We ran r2SCAN+rVV10 on the potassium thallium indium bromide K3TlIn2Br6 (C2/m, no. 12) and found that its field gradient Vzz (Tl) is -1.06 ×10²¹ V/m², its field gradient's asymmetry (Tl) is 0.02, its field gradient Vzz (In) is -0.39 ×10²¹ V/m², its field gradient's asymmetry (In) is 0.04, its quadrupole coupling size (In) is 7.26 MHz and its highest NQR line (In) is 1.21 MHz.